Simulation summary

alpha-quartz SiO$_{2}$, aluminum incorporated on the silicon sublattice paired with a sodium interstitial defect (Al$_\text{Si}$–Na$_\text{i}$), charge +1, spin 1/2, about C1 symmetry, nucleus: Si with 4 O at 1.59 to 1.68 Å, 1.68 Å from the atom with the most spin
functional: r²SCAN on HSE06 geometries
remark: HSE06, which gave the structure, may spread the hole too far; the isotropic part lacks core polarization
²⁹Si a$_{iso}$: 24.1 MHz
A$_{dip}$(²⁹Si) (A∥ = A$_{iso}$ + 2A_dip): -0.43 MHz

non-crystalline Ga-Zn oxide of metal composition Ga:Zn = 2:1, O atom (bonded to 2 Ga and 1 Zn at 1.82 to 1.95 Å), defect-free quenched configuration #5
functional: LAK on r²SCAN geometries
remark: such values missed their lab check; a learned potential made the glass
NQCC C_Q for ¹⁷O: 5.00 MHz

α-Al$_{2}$O$_{3}$, calcium incorporated on the aluminum sublattice paired with silicon incorporated on the aluminum sublattice (Ca$_\text{Al}$–Si$_\text{Al}$), charge -1, spin 1/2, about C1 symmetry, nucleus: Ca with 6 O at 2.06 to 2.29 Å, part of the defect, 3.1 Å from the atom with the most spin
functional: PBEsol on HSE06 geometries
remark: this charge is never the stable one; the isotropic part lacks core polarization
a$_{iso}$ for calcium-43: -0.56 MHz
anisotropic ⁴³Ca hyperfine constant b (A∥ = a + 2b): -0.09 MHz

NbAl$_{3}$ (I4/mmm), neutral missing aluminum atom (v$_\text{Al}$)
functional: PBEsol on r²SCAN geometries
remark: not checked against measurements
E$_{form}$ vs. elemental bulk Al: 2.29 eV

reaction in water with reactants CH$_{3}$COOH and SiF(NHSiH$_{3}$)$_{3}$ and products SiF(NHSiH$_{3}$)$_{2}$(OC(O)(CH$_{3}$)) and SiH$_{3}$(NH$_{2}$), 1 mol dm⁻³ in pure water, undissociated forms, no explicit solvent
functional: ωB97M-V/SMD//B3LYP-D4
remark: checked against only a few measurements
Gibbs free energy of reaction at 25 °C: -12.3 kJ/mol
ΔE$_{rxn}$ (electronic): -12.9 kJ/mol

dissociation of adsorbed HCOOH into adsorbed CHOH and O on CH$_{2}$CHCH$_{2}$-precovered Mo(321) (2.7 CH$_{2}$CHCH$_{2}$ per nm²), surface cell area 1.11 nm²
functional: rev-vdW-DF2
remark: not checked against measurements
reaction energy with each species adsorbed separately: -1.03 eV

β-Si$_{3}$N$_{4}$, boron incorporated on the silicon sublattice paired with a silicon antisite on the nitrogen site (B$_\text{Si}$–Si$_\text{N}$), N sublattice position coordinated by 3 Si atoms, mean separation 1.73 Å, total spin magnetization 0 μB (charge state +2), 1 μB (charge state +1)
functional: DD-r²SCAN
remark: such values missed their lab check
photon energy of vertical emission on electron capture at charge +2, if radiative: 3.28 eV
vertical electron photoionization energy of the defect in charge state +1: 6.26 eV
vertical emission energy for radiative capture of a hole by the defect in charge state +1: 0.69 eV
vertical photoionization energy for hole emission from charge state +2: 3.67 eV

GaAs, sulfur incorporated on the arsenic sublattice paired with a hydrogen interstitial defect (S$_\text{As}$–H$_\text{i}$), charge 0, atom: Ga with 1 H at 1.61 Å and 3 As at 2.42 Å, 1.6 Å from the defect
functional: HSE06 ΔSCF on r²SCAN geometries
remark: such values missed their lab check, which had only other elements; one k-point can split like atoms by about 0.3 eV
ΔBE(Ga 2p) vs. defect-free bulk: -0.46 eV

Al$_{3}$Ti (I4/mmm), isolated [110] wire in vacuum, 0.94 nm in diameter,, D022, Al$_{18}$Ti$_{6}$ per repeat unit, i.e. 24 atoms
functional: RPBE on rescaled r²SCAN geometries
maximum atomic magnetic moment: 1.09 Bohr magnetons
lowest site magnetic moment (largest moment taken as positive): 0.00 Bohr magnetons
Σμ_i over all atoms in the 24-atom cell: 4.38 Bohr magnetons

AlN, calcium incorporated on the aluminum sublattice paired with a missing aluminum atom (Ca$_\text{Al}$–v$_\text{Al}$), net magnetization 1 μB (q = +1), 0 μB (q = 0)
functional: hybrid DFT (HSE06)
remark: the same atoms are lower as another defect
configuration coordinate displacement ΔQ for the +1/0 transition: 1.45 amu^½ Å
largest single-atom relaxation between charge states +1 and 0: 0.12 Å

(Ba, W) co-doped monoclinic HfO$_{2}$ (P21/c) with 6.25% Ba and 6.25% W on the cation sites, fully relaxed, single Hf$_{28}$Ba$_{2}$W$_{2}$O$_{64}$ SQS
functional: r²SCAN+rVV10
average effective coordination number of Ba: 6.5
average bond length of Ba: 2.497 Å
average effective coordination number of Hf: 6.3
average bond length of Hf: 2.116 Å
average effective coordination number of W: 5.5
average bond length of W: 1.912 Å

beta-Ga$_{2}$O$_{3}$ (C2/m), sulfur incorporated on the oxygen sublattice paired with a missing oxygen atom (S$_\text{O}$–v$_\text{O}$), 3-fold Ga-coordinated O site (mean distance 1.91 Å) and 3-fold Ga-coordinated O site (mean distance 1.91 Å), total magnetic moment 0 μB for q = +2 and 1 μB for q = +1, metastable configuration for q = +2
functional: DD-r²SCAN
remark: one charge is never the lowest (negative U); one vibration describes it poorly; the host also self-traps holes; from an extrapolated curve; such barriers missed their lab check, and real ones can be far lower
nonradiative hole capture barrier in the Marcus approximation, charge state +1 before capture: 0.77 eV